DFT results

Compound; Space group; Case; Functional; Remark; Result
AgCu2PS4; Pmn2_1; Sn_Cu defect, 1 out of 8; HSE; -; "calculated HOMO-LUMO energy gap ΔE_HL 0.739 eV; total magnetic moment per cell 1 μ_B; largest local spin magnetic moment μ_spin 0.205 μ_B"
Cd4Hg4S5Te3; Pm; Bi_Te defect (site 1 of 3), 1 out of 6; r²SCAN; doubtful: the moment doesn't fit the electron count, so bands are partly filled on this k-mesh; calculated HOMO-LUMO energy gap ΔE_HL 0.000 eV
LiMnPO5; P-1; Si_P defect, 1 out of 4; r²SCAN; -; calculated HOMO-LUMO energy gap ΔE_HL 0.322 eV
In4Ga4SSe7; Cm; neutral S_In defect (site 3 of 4), supercell size: 48 atoms; rVV10; doubtful: it relaxed to a cell whose proportions differ from the given one's by over 8%; calculated HOMO-LUMO energy gap ΔE_HL 0.000 eV
Hf2ZrTiAsS7; P1; pair in the middle configuration; HSE06+D3(BJ); -; calculated HOMO-LUMO energy gap ΔE_HL 0.000 eV
1T-HfSe2; P-3m1; Ru_Hf defect, 11.1% Ru doping; HISS; -; "calculated HOMO-LUMO energy gap ΔE_HL 0.818 eV; total magnetic moment per cell 2 μ_B; largest local spin magnetic moment μ_spin 1.727 μ_B"
BaSrPt; F-43m; -; HSE12; doubtful; calculated HOMO-LUMO energy gap ΔE_HL 0.168 eV
scheelite-type CaMoO4; I4_1/a; Zn_Mo defect, 1 out of 4; HSE; -; "calculated HOMO-LUMO energy gap ΔE_HL 3.005 eV; total magnetic moment per cell 4 μ_B; largest local spin magnetic moment μ_spin 0.737 μ_B"
L12 Pd3Sn; Pm-3m; Sc_Pd defect, 1 out of 24; GGA-PBEsol; -; calculated HOMO-LUMO energy gap ΔE_HL 0.000 eV
CaO; -; Pd_Ca defect, 1 out of 16; HSE; -; "calculated HOMO-LUMO energy gap ΔE_HL 2.745 eV; total magnetic moment per cell 2 μ_B; largest local spin magnetic moment μ_spin 1.312 μ_B"
Nb2CuAl3; R-3m; Pb substituting for Al, 1 in 12; LDA; -; calculated HOMO-LUMO energy gap ΔE_HL 0.000 eV
In2Ga5As5Sb2; Cm; -; HSE; -; calculated HOMO-LUMO energy gap ΔE_HL 0.128 eV
BeAs2; C2/c; Pb_As defect (site 2 of 5), 1 out of 16; HSE; -; calculated HOMO-LUMO energy gap ΔE_HL 0.000 eV
In7PAsSb5; P1; neutral V_Sb defect (site 3 of 5), supercell size: 28 atoms; AM05; -; calculated HOMO-LUMO energy gap ΔE_HL 0.000 eV
TaNbP2; C2; Ti substituting for Nb (site 1 of 2), 16.7% Ti; LDA; -; calculated HOMO-LUMO energy gap ΔE_HL 0.000 eV
AgIn3P2Te2; P-4m2; Ge_P defect, 12.5% Ge doping; MS-PBEl; -; calculated HOMO-LUMO energy gap ΔE_HL 0.000 eV